DFT results

Crystal, Case, Method, Remark, Result
a Si vacancy near the interface of SiO2 on 4H-SiC(1-100), "3.8 Å into the 4H-SiC from interface 2, at a site bonded to 4 C", HSE06 hybrid DFT, one site in one model; the defect moves or rebonds away from this site, "net spin moment (charge state 0) 2 μB; shortest distance across the vacancy, C-C (charge state 0) 1.56 Å; largest Hirshfeld spin of one atom, on C (charge state 0) 0.47 μB"
O vacancy near an interface of the Hf0.5Zr0.5O2/SiO2/Si(001) stack, "2.1 Å into the amorphous SiO2 from interface 2, the first interface of SiO2 with Hf0.5Zr0.5O2, at a site bonded to 2 Si", HSE06 hybrid DFT, one site in one model, "net spin moment (charge state +2) 0.00 μB; shortest distance across the vacancy, Si-Si (charge state +2) 4.66 Å"
"WSe2 (2H, freestanding monolayer, 2% biaxial compression) with Ti in place of one W atom", -, HSE06 hybrid DFT, "the spin is unsure; such sites, shapes and spins missed their lab check", net spin moment (charge +1) 3 μB; net spin moment (charge 0) 2 μB
a Si vacancy near the interface of HfO2/SiO2 on Si(110), "4.4 Å into the Si from interface 1, the upper (110) face of Si against SiO2, at a site bonded to 4 Si", HSE06 hybrid DFT, one site in one model, "net spin moment (charge state -2) 0.00 μB; shortest distance across the vacancy, Si-Si (charge state -2) 2.67 Å"